Computed values

Task: estimate the LDA result for a 5-layer stack of WSe2 in AbA BcB CaC AcA BaB stacking (stacking listed bottom to top, anions in uppercase) (remark: not checked against measurements).
Answer: average electrostatic potential at the atoms of layer 2 relative to those of layer 1 (layers numbered from the bottom) -52.2 mV, average electrostatic potential at the atoms of layer 3 relative to those of layer 2 (layers numbered from the bottom) -64.3 mV, average electrostatic potential at the atoms of layer 4 relative to those of layer 3 (layers numbered from the bottom) 0.2 mV and average electrostatic potential at the atoms of layer 5 relative to those of layer 4 (layers numbered from the bottom) 50.8 mV

Task: estimate the LDA result for a 5-layer stack of MoS2 in AbA CaC AbA BaB AcA stacking (sites lettered from the bottom, anions in capitals) (remark: not checked against measurements).
Answer: average electrostatic potential at the atoms of layer 2 relative to those of layer 1 (layers numbered from the bottom) 94.4 mV, average electrostatic potential at the atoms of layer 3 relative to those of layer 2 (layers numbered from the bottom) -81.6 mV, average electrostatic potential at the atoms of layer 4 relative to those of layer 3 (layers numbered from the bottom) -1.8 mV and average electrostatic potential at the atoms of layer 5 relative to those of layer 4 (layers numbered from the bottom) -93.8 mV

Q: What does optB86b-vdW give for a 5-layer stack of WS2 in AbA BcB CbC BaB AbA stacking (stacking listed bottom to top, anions in uppercase) (remark: not checked against measurements)?
A: The average electrostatic potential at the atoms of layer 2 relative to those of layer 1 (layers numbered from the bottom) is -49.8 mV, the average electrostatic potential at the atoms of layer 3 relative to those of layer 2 (layers numbered from the bottom) is -0.5 mV, the average electrostatic potential at the atoms of layer 4 relative to those of layer 3 (layers numbered from the bottom) is -57.2 mV and the average electrostatic potential at the atoms of layer 5 relative to those of layer 4 (layers numbered from the bottom) is -7.9 mV.